Within optB88-vdW//r2SCAN+rVV10, the reaction HfCl4 → HfCl3* + Cl* at a full inhibitor layer of 1,2-ethanedithiol (bound by ethanedithiol → C2H5S2* + ½ H2; 6.1 per nm²), less one molecule per cell, on clean (111) facet of Cu (1.48 nm² cell) (remark: not checked against measurements; a surface atom is drawn up, over an unknown barrier; an unconfirmed saddle; the reference layer relaxed to a lower form) is found to have an apparent activation energy relative to the separated reactants of 0.54 eV, a surface reaction barrier starting from the adsorbed state of 1.81 eV and a TS energy on the inhibited surface relative to that on the uninhibited surface, each at its best site of 1.24 eV.
The reaction Mo(MeCp)(CO)2(NO) → Mo(MeCp)(CO)(NO)* + CO (Mo(MeCp)(CO)2(NO) = dicarbonyl(methylcyclopentadienyl)(nitrosyl)molybdenum) at a full inhibitor layer of (dimethylamino)trimethylsilane (bound by SiMe3(NMe2) + H* → SiC3H9* + C2H7N; 2.8 per nm²), less one molecule per cell, on a-SiO2 slab with 4.1 surface OH per nm² (1.45 nm² cell) was studied in ωB97M-V//r2SCAN+rVV10 (remark: not checked against measurements; an unconfirmed saddle; one patch of a glass that a learned potential made; the slab has a lower form), where its apparent activation energy relative to the separated reactants equals 0.66 eV, its surface reaction barrier starting from the adsorbed state equals 1.45 eV and its TS energy on the inhibited surface relative to that on the uninhibited surface, each at its best site equals 0.15 eV.
The reaction [C5H13O2Si]* + MoCl5 → Cl* + [C5H13O2Si]MoCl4* at a full inhibitor layer of trimethoxy(propyl)silane (bound by Si(nPr)(OMe)3 + H* → SiC5H13O2* + CH4O; 2.5 per nm²) on amorphous HfO2 with 6.7 OH per nm² (1.19 nm² cell) was studied in optB88-vdW//r2SCAN+rVV10 (remark: not checked against measurements; an unconfirmed saddle; one patch of a glass that a learned potential made), where its apparent activation energy relative to the separated reactants equals 0.48 eV and its surface reaction barrier starting from the adsorbed state equals 1.31 eV.
Within optB88-vdW//r2SCAN+rVV10, the reaction MoF6 → MoF5* + F* at a full inhibitor layer of (dimethylamino)trimethylsilane (bound by SiMe3(NMe2) → SiC5H14N* + ½ H2; 2.0 per nm²) on bare W(110) (1.48 nm² cell) (remark: not checked against measurements; an unconfirmed saddle; the inhibitors move aside, over an unknown barrier) is found to have an apparent activation energy relative to the separated reactants of -3.19 eV and a TS energy on the inhibited surface relative to that on the uninhibited surface, each at its best site of -0.49 eV.
Within optB88-vdW//r2SCAN+rVV10, the reaction MoCl5 → MoCl4* + Cl* at a full inhibitor layer of butanethiol (bound by BuSH → C4H9S* + H*; 3.6 per nm²) on bare CoSi2(111) slab with a Si-Co-Si top trilayer (1.10 nm² cell) (remark: not checked against measurements; from a constrained structure, not a true saddle) is found to have an apparent activation energy relative to the separated reactants of -1.50 eV and a TS energy on the inhibited surface relative to that on the uninhibited surface, each at its best site of 0.79 eV.
Within rev-vdW-DF2//r2SCAN+rVV10, the reaction Ru(tmm)(CO)3 → Ru(tmm)(CO)2* + CO* (Ru(tmm)(CO)3 = tricarbonyl(trimethylenemethane)ruthenium) at a full inhibitor layer of pinacolborane (bound by HBpin → BC6H12O2* + ½ H2; 2.5 per nm²), less one molecule per cell, on bare Ru(0001) (1.57 nm² cell) (remark: not checked against measurements; from a constrained structure, not a true saddle) is found to have an apparent activation energy relative to the separated reactants of -3.48 eV, a surface reaction barrier starting from the adsorbed state of -0.04 eV and a TS energy on the inhibited surface relative to that on the uninhibited surface, each at its best site of -0.14 eV.
The reaction [C4H9O3P]* + Hf(NMe2)4 → NMe2* + [C4H9O3P]Hf(NMe2)3* (Hf(NMe2)4 = tetrakis(dimethylamido)hafnium) at a full inhibitor layer of butylphosphonic acid (bound by BuPO3H2 → PC4H10O3* + H*; 2.8 per nm²), less one molecule per cell, on wurtzite CoO(0001) with 5.7 bridging OH per nm² (a model of native cobalt oxide) (1.40 nm² cell) was studied in optB88-vdW//r2SCAN+rVV10 (remark: not checked against measurements; from a constrained structure, not a true saddle; this method nearly closes the oxide's gap), where its apparent activation energy relative to the separated reactants equals -0.38 eV.
Within r2SCAN+rVV10, the reaction Mo(CO)6 → Mo(CO)5* + CO* at a full inhibitor layer of octylphosphonic acid (bound by OctPO3H2 → PC8H18O3* + ½ H2; 5.0 per nm²), less one molecule per cell, on bare TiN(100) (1.78 nm² cell) (remark: not checked against measurements; a surface atom is drawn up, over an unknown barrier; from a constrained structure, not a true saddle; its electronic state is in doubt) is found to have an apparent activation energy relative to the separated reactants of 6.41 eV, a surface reaction barrier starting from the adsorbed state of 7.00 eV and a TS energy on the inhibited surface relative to that on the uninhibited surface, each at its best site of 7.50 eV.